First-principles data

| crystal | case | theory | remark | result |
|---|---|---|---|---|
| the aqueous cleavage of the Si-C bond of SiF3-CH2SiH3 (a cluster model of SiC or SiCO) by acid hydrolysis with H3O⁺ | 3 further explicit waters, etchant at 1 mol/L, associative path | ωB97M-V/SMD//B3LYP-D4 | this method missed its lab check; the vibrations don't confirm a saddle; probably too high, as the hydronium must stay beside the bond | electronic energy of the first transition state relative to the separated reactants (Si-O forms) -5.7 kJ/mol |
| the aqueous oxidation of the Si-Ge bond of Si(GeH3)F2-GeH3 (a cluster model of SiGe) by HO2⁻ | 3 further explicit waters, etchant at 1 mol/L, multistep oxidation | ωB97M-V/SMD//B3LYP-D4 | this method missed its lab check; no saddle was found, so a constrained structure stands in for it | electronic energy of the first transition state relative to the separated reactants (Si-O forms) -31.5 kJ/mol |
| oxidation of the Ge–H bond in the SiGe cluster model GeH(SiH3)F–H by HO2⁻ in water | with 3 extra water molecules treated explicitly, 1 mol L⁻¹ etchant, oxidation via a multistep mechanism | ωB97M-V/SMD//B3LYP-D4 | this method missed its lab check; no saddle was found, so a constrained structure stands in for it | electronic energy of the first transition state relative to the separated reactants (Ge-O forms) -23.8 kJ/mol |
| splitting of the silicon–bromine bond of SiH2(SiH3)–Br (a cluster mimicking silicon etched with a halogen) by HF2⁻ in water | plus 3 explicit H2O, etchant conc. 1 M, proceeding associatively | ωB97M-V/SMD//B3LYP-D4 | this method missed its lab check; no saddle was found, so a constrained structure stands in for it | electronic energy of the first transition state relative to the separated reactants (Si-F forms) -23.1 kJ/mol |
| the aqueous cleavage of the Ge-Ge bond of GeH2(GeH3)-GeH3 (a cluster model of germanium) by OH⁻ | 3 further explicit waters, etchant at 1 mol/L, direct path with no adduct | ωB97M-V/SMD//B3LYP-D4 | this method missed its lab check; the vibrations don't confirm a saddle | electronic energy of the first transition state relative to the separated reactants (Ge-O forms, Ge-Ge breaks and H transfer) 25.9 kJ/mol |
| the aqueous cleavage of the B-O bond of BF2-OSi(OH)3 (a cluster model of borosilicate glass) by HF2⁻ | 3 further explicit waters, etchant at 1 mol/L, associative path | ωB97M-V/SMD//B3LYP-D4 | this method missed its lab check; no saddle was found, so a constrained structure stands in for it | electronic energy of the first transition state relative to the separated reactants (B-F forms and H transfer) -55.4 kJ/mol; electronic energy of the second transition state relative to the separated reactants (B-O breaks and 2 H transfers) -20.2 kJ/mol |
| In–Sb bond cleavage in InCl2(H2O)-SbH2 (a cluster model of InSb) by OH⁻ in aqueous solution | extra explicit H2O: 3, etchant: 1 mol/L, reaction type: hydrolysis | ωB97M-V/SMD//B3LYP-D4 | this method missed its lab check; no saddle was found, so a constrained structure stands in for it; includes the metal's uptake of water; the metal may hold too few waters | electronic energy of the first transition state relative to the separated reactants (In-Sb breaks) -4.2 kJ/mol |
| Sn-O scission by H3PO4(aq) in Sn(CH3)(OH)2-OSn(OH)2CH3 (Sn-oxo resist cluster model) | plus 3 explicit H2O, etchant conc. 1 M, route beginning with attachment of the incoming group to the metal | ωB97M-V/SMD//B3LYP-D4 | this method missed its lab check; no saddle was found, so a constrained structure stands in for it; includes the metal's uptake of water; the metal may hold too few waters; forms with a further bridge, which can be much lower, were left out | electronic energy of the first transition state relative to the separated reactants (Sn-O forms) -90.4 kJ/mol; electronic energy of the third transition state relative to the separated reactants (Sn-O breaks) -95.9 kJ/mol |